Calculated properties

formula; space group; system; experiment; method; remark; result
cubic La₄Sb₃; I4̄3d; Pb substituting for Sb (Pb_{Sb}), 16.7% Pb-doped; -; DFT-PBEsol; doubtful; N(E) within ~0.4 eV of EF 0.887 states/eV per atom
trigonal Ti₄S₂Se₃Te₃; P3m1; -; -; DFT (LDA); -; N(E) within ~0.4 eV of EF 0.749 states/eV per atom
rhombohedral SnSiGe₂; R3m; +3% biaxial strain in the (0001) plane ({111} of the parent cubic lattice); -; DFT-PBEsol; -; N(E) within ~0.4 eV of EF 0.102 states/eV per atom
Ba2IrO4; I4/mmm; neutral Ba interstitial, 35-atom cell; -; DFT-PBE; doubtful; N(E) within ~0.4 eV of EF 0.328 states/eV per atom
trigonal NbMoCN; P3m1; neutral Nb on the Mo site (Nb_{Mo}), 36-atom host supercell; -; optB86b-vdW; -; N(E) within ~0.4 eV of EF 0.343 states/eV per atom
fcc Au; -; -; shear modulus = 27 GPa (fcc), Young's modulus = 77 GPa (298 K, commercially pure), C11 = 189 GPa (fcc), C12 = 166 GPa (single crystal), C44 = 43.6 GPa (single crystal, 298 K); DFT-r2SCAN; -; "N(E) within ~0.4 eV of EF 0.296 states/eV per atom; isotropic shear modulus μ (Hill approximation) 25.15 GPa; Hill Young's modulus EH 71.57 GPa; single-crystal elastic constant C11 173.8 GPa; single-crystal elastic constant C12 145.4 GPa; single-crystal elastic constant C44 36.86 GPa"
rhombohedral Au₉Cd₃SnPb₂; R3; -; -; DFT-PBEsol; -; N(E) within ~0.4 eV of EF 0.304 states/eV per atom
hcp Y; P63/mmc; -; -; DFT-PBEsol; -; N(E) within ~0.4 eV of EF 1.654 states/eV per atom
orthorhombic WMoC₂; Pmm2; B substituting for C (B_{C}) (next to 4 Mo and 2 W), 6.25% B-doped; -; DFT-PBE; -; N(E) within ~0.4 eV of EF 0.236 states/eV per atom
monoclinic Hf₂Ta₃NbC₆; Pm; neutral Hf on the Ta site (Hf_{Ta}) (site 3 of 3), 24-atom host supercell; -; DFT-r2SCAN; -; N(E) within ~0.4 eV of EF 0.253 states/eV per atom
Si5C; P3m1; -; -; DFT-r2SCAN; -; N(E) within ~0.4 eV of EF 0.079 states/eV per atom
Au3Cu3Sn2; Amm2; neutral H interstitial, 32-atom cell; -; DFT-r2SCAN; -; N(E) within ~0.4 eV of EF 0.256 states/eV per atom
orthorhombic Fe₂CoPd; Pmma; -; -; DFT-PBEsol; -; "N(E) within ~0.4 eV of EF 0.787 states/eV per atom; spin polarisation near the Fermi level -58.29 %; highest spin magnetic moment among all atomic sites 2.831 μ_B"
Mg2CoRhNi4C2; I4/mmm; -; -; DFT-PBE; -; N(E) within ~0.4 eV of EF 0.601 states/eV per atom
CSi7; R3; Sb substituting for Si (site 2 of 3), 1 in 28; -; GFN1-xTB (tight binding); -; N(E) within ~0.4 eV of EF 0.250 states/eV per atom
tetragonal WSi₂; -; neutral W vacancy (V_{W}), 27-atom host supercell; -; DFT-PBE; -; N(E) within ~0.4 eV of EF 0.173 states/eV per atom
MgCu2-type SrAl₂; -; -; -; vdW-DF-cx; doubtful: the average over energy may be far from the value at the Fermi level itself, and can even change the other way; N(E) within ~0.4 eV of EF 0.552 states/eV per atom
rhombohedral CoNi; R3̄m; neutral Ni on the Co site (Ni_{Co}), 32-atom host supercell; -; DFT-r2SCAN; -; "N(E) within ~0.4 eV of EF 1.003 states/eV per atom; spin polarisation near the Fermi level -75.75 %; total spin moment per cell 39.57 μ_B; highest spin magnetic moment among all atomic sites 1.912 μ_B"
hexagonal NbMoSe₄; P6̄m2; Ta substituting for Mo (Ta_{Mo}), 1 out of 4; -; DFT-r2SCAN; -; N(E) within ~0.4 eV of EF 0.486 states/eV per atom
rhombohedral Mg₄AlSb; R3̄m; Pb substituting for Mg (Pb_{Mg}) (10-fold site), 1 out of 16; -; DFT-PBEsol; -; N(E) within ~0.4 eV of EF 0.256 states/eV per atom
orthorhombic HfVO₄; Cmmm; neutral vanadium vacancy (Vac_{V}), 24-atom host supercell; -; DFT-PBE; -; "N(E) within ~0.4 eV of EF 0.226 states/eV per atom; total spin moment per cell 0.001 μ_B; highest spin magnetic moment among all atomic sites 0.000 μ_B"
TaNbN; P31m; neutral O interstitial, 27-atom cell; -; DFT-PBE; -; N(E) within ~0.4 eV of EF 0.427 states/eV per atom
monoclinic Hf₂TaNbRe₂; C2/m; -; -; TPSS; -; N(E) within ~0.4 eV of EF 0.514 states/eV per atom
hexagonal ZrN; P6₃/mmc; neutral Zr vacancy (V_{Zr}), 36-atom host supercell; -; DFT-PBE; -; N(E) within ~0.4 eV of EF 0.276 states/eV per atom
tetragonal Nb₂W₂Mo; I4/mmm; Hf substituting for Nb (Hf_{Nb}), 25% Hf-doped; -; DFT-PBE; -; N(E) within ~0.4 eV of EF 0.630 states/eV per atom
Co3NiSi8; Pm-3m; Al substituting for Si, 1 in 16; -; DFT-r2SCAN; -; N(E) within ~0.4 eV of EF 0.288 states/eV per atom
LuAu2In; Fm-3m; -; -; DFT-r2SCAN; -; N(E) within ~0.4 eV of EF 0.357 states/eV per atom
hexagonal Hf₂Ti₂AlN₃; P6₃/mmc; As substituting for N (As_{N}) (next to 6 Hf), 16.7% As-doped; -; DFT-r2SCAN; -; N(E) within ~0.4 eV of EF 0.343 states/eV per atom
cubic Zr₃Ag; Pm3̄m; -; -; PW91; -; N(E) within ~0.4 eV of EF 1.267 states/eV per atom
rhombohedral IrCuAl₄; R3̄m; neutral H interstitial (Hᵢ), 24-atom host supercell; -; DFT-PBE; -; N(E) within ~0.4 eV of EF 0.365 states/eV per atom
triclinic WHfSe₄; P1; -; -; vdW-DF2; -; N(E) within ~0.4 eV of EF 0.605 states/eV per atom
hexagonal SiPb; P6₃mc; Ge substituting for Pb (Ge_{Pb}), 1 out of 18; -; revTPSS; -; N(E) within ~0.4 eV of EF 0.138 states/eV per atom